DFT results

With r2SCAN+rVV10, we obtain for Na4MgGe2Se6 (C2) a density of 3.99 g cm⁻³, an energy relative to competing phases of 5 meV/atom and a cohesive energy per atom of 3.40 eV atom⁻¹.
Calculations on Zr2Al5Sn intermetallic (P4/mmm) with r2SCAN yield a density of 4.94 g cm⁻³, an energy relative to competing phases of 55 meV/atom, a cohesive energy per atom of 4.51 eV atom⁻¹ and an electronic DOS g(E_F) of 0.21 per eV per atom.
With r2SCAN, we obtain for cadmium thiogallate (CdGa2S4) a density of 3.95 g cm⁻³, an energy relative to competing phases of -30 meV/atom and a cohesive energy per atom of 3.50 eV atom⁻¹. Experiment gives it a density of 4.03 g/cm³ (defect chalcopyrite).
Calculations on CsAlMo2O8 (cesium aluminum molybdate) (P-3m1) with r2SCAN yield a density of 3.66 g cm⁻³, an energy relative to competing phases of -21 meV/atom and a cohesive energy per atom of 5.64 eV atom⁻¹.
Calculations on kullerudite (nickel diselenide) with r2SCAN+rVV10 yield a density of 6.53 g cm⁻³, an energy relative to competing phases of 8 meV/atom and a cohesive energy per atom of 3.78 eV atom⁻¹. In experiments on NiSe2 (Pnnm), the density is 6.72 g/cm³ (kullerudite, calculated from cell, X-ray).
With r2SCAN+rVV10, we obtain for MgTeO4 (P2/c) a density of 5.48 g cm⁻³, an energy relative to competing phases of -56 meV/atom and a cohesive energy per atom of 4.46 eV atom⁻¹.
With r2SCAN, we obtain for the cesium rubidium zinc oxide CsRb3Zn2O4 (Cm) a density of 4.91 g cm⁻³, an energy relative to competing phases of 20 meV/atom and a cohesive energy per atom of 3.13 eV atom⁻¹.
With r2SCAN, we obtain for ScCu2GeSi (P4/mmm) a density of 6.02 g cm⁻³, an energy relative to competing phases of 28 meV/atom, a cohesive energy per atom of 4.54 eV atom⁻¹ and an electronic DOS g(E_F) of 0.21 per eV per atom.
With PBEsol, we obtain for LaThNi4 intermetallic (P4/nmm) a density of 9.67 g cm⁻³ and an electronic DOS g(E_F) of 0.44 per eV per atom.
With r2SCAN+rVV10, we obtain for Ce(NH2)N (P2_1/m) a density of 5.64 g cm⁻³, an energy relative to competing phases of 48 meV/atom and a cohesive energy per atom of 4.63 eV atom⁻¹.
Calculations on NiIr2Zn (P4/mmm) with r2SCAN yield a density of 16.38 g cm⁻³, a cohesive energy per atom of 5.13 eV atom⁻¹ and an electronic DOS g(E_F) of 0.659 per eV per atom.
Calculations on BaSiAs2 (I-42d) with r2SCAN yield a density of 4.81 g cm⁻³ and a cohesive energy per atom of 3.90 eV atom⁻¹.
Calculations on the yttrium aluminum silicide YAlSi2 (P-3m1) with r2SCAN yield a density of 3.63 g cm⁻³, an energy relative to competing phases of 13 meV/atom, a cohesive energy per atom of 4.75 eV atom⁻¹ and an electronic DOS g(E_F) of 0.26 per eV per atom.
With r2SCAN+rVV10, we obtain for KPt4Ga4 (I4/m) a density of 10.36 g cm⁻³, a cohesive energy per atom of 4.70 eV atom⁻¹ and an electronic DOS g(E_F) of 0.416 per eV per atom.
Calculations on BaY2Te4 (Pnma) with r2SCAN+rVV10 yield a density of 5.54 g cm⁻³, an energy relative to competing phases of -42 meV/atom and a cohesive energy per atom of 4.84 eV atom⁻¹.
Calculations on CaThGe3 (P-4m2) with r2SCAN yield a density of 6.87 g cm⁻³, an energy relative to competing phases of 30 meV/atom, a cohesive energy per atom of 4.61 eV atom⁻¹ and an electronic DOS g(E_F) of 0.39 per eV per atom.